Within BEEF-vdW, monoclinic Hf1 Mo1 S8 Sn2 [C2/m] is found to have a density of states within about 0.4 eV of the Fermi level of 0.459 states/eV per atom.
triclinic C1 Ge1 Si4 Sn2 [P1] was studied in LAK, where its density of states within about 0.4 eV of the Fermi level equals 0.236 states/eV per atom.
Within hybrid DFT (HSE06), orthorhombic Ge4 Li4 Y3 [Immm] (lattice fixed to that of Y3Cu4Ge4) is found to have a density of states within about 0.4 eV of the Fermi level of 0.184 states/eV per atom.
LaY5Sb6 [C2/m] (+4.5% shear strain between [100] and [010]) was studied in MS1, where its density of states within about 0.4 eV of the Fermi level equals 0.146 states/eV per atom.
Within PBEsol+D3(BJ), triclinic C18H10F2N2O4 [P-1] (at a pressure of 2 GPa) is found to have a density of states within about 0.4 eV of the Fermi level of 0.080 states/eV per atom.
tetragonal Au1 Cu1 Li8 [I4_1/a] was studied in r2SCAN+SOC, where its density of states within about 0.4 eV of the Fermi level equals 0.338 states/eV per atom.
Within DFT-PBEsol, tetragonal Cr1 Pt1 [P4/mmm] is found to have a density of states within about 0.4 eV of the Fermi level of 0.941 states/eV per atom, a largest spin moment on one atom of 1.855 μB, a magnetocrystalline anisotropy (positive for an easy axis) of 0.078 meV/atom, a magnetocrystalline anisotropy per volume (positive for an easy axis) of 0.927 MJ/m³ and an orbital moment of the most magnetic element of 0.011 μB. As measured, Cr1 Pt1 (CuAu (L1_0) type, P4/mmm) has an ordered moment of 2.24 μB (for Cr, 298 K, neutron diffraction).
Within DFT (r2SCAN), monoclinic Co1 Cu10 Ru1 [Cm] (ordered Imm2 structure) is found to have a density of states within about 0.4 eV of the Fermi level of 0.502 states/eV per atom, a spin polarisation near the Fermi level of -15.98 % and a largest spin moment on one atom of 1.957 μB.
Within SCAN+rVV10, rhombohedral Ir2 Np1 [R-3m] is found to have a density of states within about 0.4 eV of the Fermi level of 2.108 states/eV per atom and a largest spin moment on one atom of 3.438 μB. Experimentally, Ir2 Np1 (cubic Laves phase (MgCu2 type), Fd-3m) has an ordered moment of 0.6 μB (for Np, neutron diffraction or Mössbauer).
Within TM, PuCd3 [Pm-3m] (remark: not the ground state) is found to have a density of states within about 0.4 eV of the Fermi level of 2.003 states/eV per atom and a largest spin moment on one atom of 5.428 μB.
triclinic Au2 H8 Sn1 [P-1] ([100] axis strained by +1.6%, remaining dimensions unchanged) was studied in r2SCAN+D3(BJ) (remark: doubtful: the average over energy may be far from the value at the Fermi level itself, and can even change the other way), where its density of states within about 0.4 eV of the Fermi level equals 0.034 states/eV per atom.
Within optB88-vdW, trigonal S3 Sn2 Te5 Ti2 [P3m1] is found to have a density of states within about 0.4 eV of the Fermi level of 0.658 states/eV per atom.
trigonal Al2 In4 N3 Sb3 [P3m1] was studied in r2SCAN+rVV10, where its density of states within about 0.4 eV of the Fermi level equals 0.332 states/eV per atom.
Within DFT (r2SCAN), tetragonal Mn1 Ni14 Sn1 [P4/mmm] is found to have a density of states within about 0.4 eV of the Fermi level of 1.001 states/eV per atom, a spin polarisation near the Fermi level of -63.96 % and a largest spin moment on one atom of 3.723 μB.
trigonal C1 N5 Ti3 W3 [P3m1] was studied in DFT (LDA), where its density of states within about 0.4 eV of the Fermi level equals 0.426 states/eV per atom.
Within DFT (r2SCAN), tetragonal Sr3Ru2O7 (under biaxial strain of +2% in the (110) plane, other dimensions fixed) is found to have a density of states within about 0.4 eV of the Fermi level of 0.273 states/eV per atom, a spin polarisation near the Fermi level of -81.24 %, a largest spin moment on one atom of 1.269 μB and a mean in-plane stress, positive in tension of 6.364 GPa.
Ni4CrSe8 [F-43m] was studied in HLE17 (remark: not the ground state), where its density of states within about 0.4 eV of the Fermi level equals 0.597 states/eV per atom, its spin polarisation near the Fermi level equals 35.10 % and its largest spin moment on one atom equals 3.556 μB.
monoclinic Ge3 Si5 Zr4 [Cm] was studied in DFT (r2SCAN), where its density of states within about 0.4 eV of the Fermi level equals 0.280 states/eV per atom.
Nb3VCr2Co2 [Cmcm] was studied in DFT (r2SCAN), where its density of states within about 0.4 eV of the Fermi level equals 0.882 states/eV per atom and its energy relative to the I4mm order equals -15.25 meV/atom.
Within hybrid DFT (HSE06), monoclinic Fe2 Pd7 Pt3 [C2/m] (+5.4% [010]/[100] shear strain) is found to have a density of states within about 0.4 eV of the Fermi level of 0.505 states/eV per atom, a spin polarisation near the Fermi level of -46.73 %, a largest spin moment on one atom of 3.816 μB, an energy relative to the unstrained cell of 10.91 meV/atom and a shear stress of 4.310 GPa.
Within WC, monoclinic Ca2 Fe1 P2 Ru3 Si2 [C2] is found to have a density of states within about 0.4 eV of the Fermi level of 0.523 states/eV per atom.
Ni2Au3CuSn6 [P-31m] (P-31m order with 67% unlike pairs) was studied in DFT (r2SCAN), where its density of states within about 0.4 eV of the Fermi level equals 0.378 states/eV per atom.
rhombohedral N7 Nb2 Ti3 V2 [R3m] (biaxial ε_∥ = +0.75%, (0001) plane) was studied in DFT-PBEsol, where its density of states within about 0.4 eV of the Fermi level equals 0.577 states/eV per atom and its mean in-plane stress, positive in tension equals 3.571 GPa.
monoclinic Al9 Cu2 [P2_1/c] was studied in hybrid DFT (HSE06), where its density of states within about 0.4 eV of the Fermi level equals 0.272 states/eV per atom.
YNiAl3 [Pnma] (+1.5% uniaxial strain along [010]) was studied in rVV10, where its density of states within about 0.4 eV of the Fermi level equals 0.453 states/eV per atom.
orthorhombic Ge1 Ni2 Si1 Ta2 [Pmc2_1] was studied in vdW-DF2, where its density of states within about 0.4 eV of the Fermi level equals 0.617 states/eV per atom.
Within r2SCAN+SOC, rhombohedral Au1 Ba4 Li3 Pd4 Zn4 [R3m] is found to have a density of states within about 0.4 eV of the Fermi level of 0.478 states/eV per atom.
Within r2SCAN+D3(BJ), trigonal S2 Sc3 Te1 [P-3m1] (biaxial ε_∥ = -0.75%, (0001) plane) is found to have a density of states within about 0.4 eV of the Fermi level of 0.556 states/eV per atom, an energy relative to the unstrained cell of 1.075 meV/atom and a mean in-plane stress, positive in tension of -0.947 GPa.
Within DFT (r2SCAN), tetragonal Pu1 Si3 [P4/mmm] is found to have a density of states within about 0.4 eV of the Fermi level of 0.672 states/eV per atom and a largest spin moment on one atom of 4.821 μB.
orthorhombic Ni5 Pd5 Ta2 [Pmmm] (-2% uniaxial strain parallel to [010]) was studied in DFT (r2SCAN), where its density of states within about 0.4 eV of the Fermi level equals 0.740 states/eV per atom, its energy relative to the unstrained cell equals 2.913 meV/atom and its uniaxial stress, positive in tension equals -3.406 GPa.
Within hybrid DFT (HSE06), TaAg2Al2Ge [I4/mmm] (on the lattice of TaNi2Al2Ge) is found to have a density of states within about 0.4 eV of the Fermi level of 0.379 states/eV per atom.
Within DFT-PBEsol, WCr3P6Sb2 [Cm] (remark: doubtful: the average over energy may be far from the value at the Fermi level itself, and can even change the other way) is found to have a density of states within about 0.4 eV of the Fermi level of 0.358 states/eV per atom.